According to HSE06-D3(BJ)//r2SCAN+rVV10, a neutral N atom on Si's site in Br-passivated Si(001)-(2×1) (2.36 nm² cell) (remark: r2SCAN+rVV10 missed its lab check) has a segregation energy from the ninth atomic layer to the top atomic layer, with that site's Br gone to the gas as ½ Br2 (negative if favourable) of -0.12 eV.